Computed values

[r2SCAN-L] ruthenium silicide RuSi (F-43m, cubic): energy per atom referenced to the CsCl-type structure = 754.0 meV atom⁻¹
[HSE06] PdCu intermetallic (R-3m, rhombohedral) (remark: doubtful: it includes the strain energy of another functional's geometry): energy per atom referenced to the CsCl-type structure = 41.34 meV atom⁻¹